{"compound": "a single Cu adatom at a B step (with a triangular microfacet), with In in every second site of its edge, of Cu(111)", "method": "transition-state theory on RPBE with r2SCAN+rVV10's prefactor", "remark": "the same calculation in r2SCAN+rVV10 missed its lab check on barriers; the adatom is metastable, as it's lower once it enters or rearranges the surface; the added element's arrangement is assumed", "jump rate per path over the step edge to the lower terrace at 25 °C [s⁻¹]": 340000, "jump rate per path over the step edge to the lower terrace at 100 °C [s⁻¹]": 9.7e+06, "jump rate per path over the step edge to the lower terrace at 250 °C [s⁻¹]": 4.5e+08, "jump rate per path over the step edge to the lower terrace at 400 °C [s⁻¹]": 3.7e+09}
{"compound": "single Ru adatom at a B step (with a triangular microfacet) of Ru(0001), with Ag in every third edge site", "method": "transition-state theory on PBEsol", "remark": "the same calculation in r2SCAN+rVV10 missed its lab check on barriers; the adatom is metastable, as it's lower once it enters or rearranges the surface; functionals disagree on its spin; the added element's arrangement is assumed", "jump rate per path over the step edge to the lower terrace at 25 °C [s⁻¹]": 7.4e-06, "jump rate per path over the step edge to the lower terrace at 100 °C [s⁻¹]": 0.026, "jump rate per path over the step edge to the lower terrace at 250 °C [s⁻¹]": 280, "jump rate per path over the step edge to the lower terrace at 400 °C [s⁻¹]": 49000}
{"compound": "isolated Rh adatom at an Ag-alloyed A-type step edge on Rh(111) (Ag in alternate edge sites)", "method": "transition-state theory on PBEsol", "remark": "the same calculation in r2SCAN+rVV10 missed its lab check on barriers; the adatom is metastable, as it's lower once it enters or rearranges the surface; the added element's arrangement is assumed", "jump rate per path over the step edge to the lower terrace at 25 °C [s⁻¹]": 1.5e-11, "jump rate per path over the step edge to the lower terrace at 100 °C [s⁻¹]": 7e-07, "jump rate per path over the step edge to the lower terrace at 250 °C [s⁻¹]": 0.14, "jump rate per path over the step edge to the lower terrace at 400 °C [s⁻¹]": 130}
{"compound": "Mo self-adatom at a close-packed step on Mo(110), In impurities filling alternate edge positions", "method": "transition-state theory on r2SCAN+rVV10", "remark": "this method missed its lab check on barriers; the adatom is metastable, as it's lower once it enters or rearranges the surface; the slab's magnetism may be an artefact; the added element's arrangement is assumed", "jump rate per path over the step edge to the lower terrace at 25 °C [s⁻¹]": 9.5e-22, "jump rate per path over the step edge to the lower terrace at 100 °C [s⁻¹]": 6.5e-15, "jump rate per path over the step edge to the lower terrace at 250 °C [s⁻¹]": 4e-07, "jump rate per path over the step edge to the lower terrace at 400 °C [s⁻¹]": 0.0084}